a-InGaZnO₄ (cooling rate 3 K/ps), O atom (bonded to 1 In, 1 Ga and 1 Zn; to 1 In, 2 Ga and 1 Zn without the defect; 3.69 Å from the defect) at interstitial H (charge -1; as H on metal; nearest metals Zn at 1.6 Å, In at 1.8 Å, In at 3.4 Å, In at 3.4 Å and Zn at 3.4 Å) by HSE06 on r²SCAN geometries (remark: such values missed their lab check; a learned potential made the glass; usually not the lowest form at this charge; includes a lasting rearrangement of the glass) => C_Q(¹⁷O) -3.16 MHz